Computed values

[DFT-r2SCAN] Nb2OF5 (I4/mmm), (112) surface: work function = 4.8 eV
[DFT-r2SCAN] Pt₃Ta (P2₁/m), (001) surface plane: work function = 5.1 eV
[DFT-r2SCAN] InPr₂Ge₂ (P4/mbm), (100) surface plane: work function = 3.7 eV
[DFT-r2SCAN] Zn₃Ir (Pm-3m), (110) surface plane: work function = 3.6 eV